Computed values

According to a mean-field microkinetic model on RPBE//rev-vdW-DF2 (worse than guessing on published processes), thermal-mode ALD of TiN, step 1 TiI4, step 2 N2H4, on the TiN(100) growth surface with both N and Ti in the terminating layer (doses: 10 Pa for 2 s then 100 Pa for 10 s, with 5 s purges) (remark: this model missed its lab check; the model lacks some of a nitride's states, so a lack of growth may be false; no growth of TiN; that may be false, as this functional puts deposition too far uphill) has a net growth per cycle of nitrogen at a deposition temperature of 400 °C of 0.00 atoms/nm² and a net growth per cycle of titanium at a deposition temperature of 400 °C of 0.00 atoms/nm².